Computed values

## NaTl3S4 (space group I422)
r²SCAN results
density: 6.30 g/cm³
energy above competing phases: 38 meV/atom
cohesive energy: 2.87 eV/atom

## CsLaTe₂Cl (space group P-3m1)
r2SCAN+rVV10 results
density: 4.39 g/cm³
energy above competing phases: 346 meV/atom
cohesive energy: 3.84 eV/atom